Formula	Symmetry	Method	Result
MnFeRu2	P4/mmm	r2SCAN	mean Bader basin volume (Mn) 9.9 Å³; mean Bader basin volume (Fe) 10.3 Å³; mean Bader basin volume (Ru) 16.3 Å³
La2Rh3PtP4	P-4m2	r2SCAN	mean Bader basin volume (La) 19.5 Å³; mean Bader basin volume (Rh) 16.7 Å³; mean Bader basin volume (Pt) 19.5 Å³; mean Bader basin volume (P) 15.8 Å³
Pd2Ag3Au	P-3m1	r2SCAN	mean Bader basin volume (Pd) 16.3 Å³; mean Bader basin volume (Ag) 15.7 Å³; mean Bader basin volume (Au) 18.7 Å³
KLi3Ca4Cl12	Im-3	r²SCAN+rVV10	mean Bader basin volume (K) 23.0 Å³; mean Bader basin volume (Li) 4.4 Å³; mean Bader basin volume (Ca) 12.8 Å³; mean Bader basin volume (Cl) 34.2 Å³